α-cristobalite SiO2(101) with 4.9 single silanols per nm², band of the Mo-O stretch of O bonded to Mo and Si (mixed with the Si-O stretch of O bonded to Mo and Si; one mode per cell) at the reacting site before the step O-MoCl4* + AlMe3 → O-MoMeCl3* + AlMe2Cl (earlier: MoCl5 binds at O-H and loses Cl as HCl), 1.6 nm² cell
functional: PBEsol
remark: such values missed their lab check in r2SCAN+rVV10
ω<sub>harm</sub>: 949 1/cm